Computed values

Calculations on hcp Sr (space group P6<sub>3</sub>/mmc) (r2SCAN lattice parameters and atomic positions) with r2SCAN + Boltzmann transport with a constant relaxation time (remark: this method missed its lab check on Hall coefficients for a constant mean free path) yield an ordinary weak-field Hall coefficient at 295 K (negative if electron-like) (field along a) of 1.09 ×10⁻¹⁰ m³/C, an ordinary weak-field Hall coefficient at 295 K (negative if electron-like) (field along c) of 14.5 ×10⁻¹⁰ m³/C and an ordinary weak-field Hall coefficient at 295 K (negative if electron-like) (averaged over directions) of 5.58 ×10⁻¹⁰ m³/C.

Calculations on the gas-phase ion-pair formation e⁻ + SnMeCl → SnCl⁺ + CH3⁻ + e⁻ with ωB97M-V//ωB97X-D3(BJ) (remark: not checked against measurements) yield a thermochemical threshold energy at 0 K of 9.48 eV.

With rev-vdW-DF2, we obtain for a parallel bilayer of MoSe2 on WSe2 midway between AbA BcB and AbA CaC stacking (stacking listed bottom to top, anions in uppercase, layers strained to a common in-plane lattice constant) (remark: not checked against measurements; sensitive to the choice of valence shells) an energy relative to AbA BcB stacking of 17.46 meV per unit cell and an interlayer spacing between the facing atomic planes of 3.290 Å.

With RPBE//rev-vdW-DF2, we obtain for N<sub>2</sub>H<sub>4</sub>(ad) → 2 NH<sub>2</sub>(ad) on Ir(111) (NH precoverage: 3.9 nm⁻²) (lateral cell area: 1.03 nm²) (remark: the layer has a lower arrangement that the search missed; the search may have missed a lower arrangement of the layer; any barrier to entering the layer is left out) an energy of the transition state relative to the gas-phase reactant of 0.15 eV.

Calculations on the etch step *Zn + *SH + HBr(g) → *Zn-Br + H2S(g) (HBr turning SH into H2S) on zinc-blende ZnS(110), with one H2S for each top Zn, a third of them split into SH and H (A = 1.22 nm² per surface cell) with RPBE//r2SCAN+rVV10 (remark: not checked against measurements; the reference surface relaxed to a lower form) yield an adsorption energy before reaction (negative if bound) of 0.05 eV, a reaction energy (from the separated reactants to the separated products) of -0.56 eV and a reaction energy (from the separated reactants to the separated products, at the best site found) of -0.54 eV.

With r²SCAN, we obtain for a Zn atom (bonded to 5 O at 1.95 to 2.45 Å) in amorphous In-Zn oxide (In:Zn = 1:3) (defect-free, quenched sample 2) (remark: such values missed their lab check; a learned potential made the glass) a quadrupole coupling C_Q of ⁶⁷Zn of -21.8 MHz and a field-gradient asymmetry η of 0.19.

With HSE, we obtain for a Mg<sub>Si</sub> center in β-Si<sub>3</sub>N<sub>4</sub> (charge 0, spin 1, about Cs symmetry, nucleus: Si with 4 N at 1.72 to 1.74 Å, 1.74 Å from the atom with the most spin) (remark: the isotropic part lacks core polarization) an isotropic ²⁹Si hyperfine coupling a of 14.3 MHz and an axial ²⁹Si hyperfine coupling b (A∥ = a + 2b) of -0.17 MHz.

Calculations on the (0001) stacking fault (4,1) in SiC (space group P6<sub>3</sub>mc) (4H polytype, Zhdanov symbol read in the direction of the Si-terminated face) with PBEsol on r2SCAN geometries yield a step in an electron's potential energy across the fault (going towards the cation face) of -0.064 eV.

Calculations on the reaction Mo((CH3)3CN)2(HN(CH3)2)(N(CH3)2)N* → Mo((CH3)3CN)2(N(CH3)2)N* + HN(CH3)2* on Mo/N-terminated β-Mo2N(001) with r2SCAN+rVV10//rev-vdW-DF2 (remark: the same calculation in rev-vdW-DF2 missed its lab check; only an estimate, as no saddle converged; the top lies below the separated reactants or products) yield an activation barrier from the adsorbed reactant of -0.02 eV.

Calculations on an In atom (with a share of the trapped electrons; neighbours O at 2.11, 2.14, 2.28 and 2.57 Å; nearest metal In at 2.87 Å; 2.08 Å from the defect) at an O vacancy (charge 0; the missing O was bonded to 2 In and 2 Ga; nearest metals In at 2.1 Å, In at 2.1 Å, Ga at 2.1 Å, Ga at 2.4 Å and In at 3.5 Å) in a-In–Ga–Zn–O with cation ratio In:Ga:Zn = 3:2:1 with r²SCAN (remark: not checked against measurements; a learned potential made the glass; with the core hole its sign may differ) yield an initial-state In 1s binding-energy shift (relative to its element's mean in the defect-free film) of 0.20 eV and an initial-state In 1s binding-energy shift (relative to the same atom without the defect) of 0.23 eV.

Calculations on the gas-phase EI fragmentation BrNO + e⁻ → [NBr]⁺ + O + 2e⁻ with r2SCAN-D4//ωB97X-D3(BJ) (remark: not checked against measurements) yield a thermochemical threshold energy at 0 K of 16.18 eV.

Calculations on monoclinic P21/c ZrO<sub>2</sub> co-doped with In (3.12%) and Nb (3.12%) on the cation sublattice (zero external stress, random alloy modelled by one Zr<sub>30</sub>InNbO<sub>64</sub> SQS) with HSE06 on r2SCAN+rVV10 geometries (remark: not checked against measurements) yield an energy relative to the polar Pca21 phase of -58.8 meV per formula unit.